DFT results

ωB97M-V//ωB97X-D3(BJ) gives gaseous SiBr(OMe)2 (name: bromodimethoxosilicon) a change in cation energy upon geometry optimization from the neutral structure of -1.48 eV and an energy change on structural relaxation of the anion after vertical electron attachment of -1.08 eV.